| Formula | Space group | Case | Theory | Result | experimental value |
|---|---|---|---|---|---|
| LiNO3 | R-3c | - | DFT (LDA) | enthalpy of formation -1.3 eV/atom | formation enthalpy -481.58 kJ/mol (298 K) |
| Mo2Si8TaTi | C222 | gallium incorporated on the silicon sublattice (Ga_Si) (next to 3 Mo, 5 Si, 1 Ta and 1 Ti), 6.25% Ga doping | DFT (r2SCAN) | electronic density of states near the Fermi level (within about 0.4 eV) 0.337 states/eV per atom | - |
| Co23B6 | Fm-3m | neutral B vacancy, 29-atom cell | DFT (PBE) | electronic density of states near the Fermi level (within about 0.4 eV) 1.119 states/eV per atom; electron spin polarization in an energy window around E_F -63.49 %; max. atomic spin moment m_s 1.974 μB | - |
| Cd2Hg2SeTe3 | R3m | neutral tellurium-on-mercury antisite (Te_Hg) (next to 3 Se and 1 Te), 32-atom cell, chemical potentials of the pure elements | DFT (r2SCAN) | defect formation enthalpy ΔH_f 1.7 eV | - |